Simulation summary

When the tetragonal MoGeSi (110) surface in P4/mmm (9.2 Å film) is calculated with DFT (LDA), the D(E) averaged from about 0.2 eV below to about 0.2 eV above E_F is 0.522 states/eV per atom.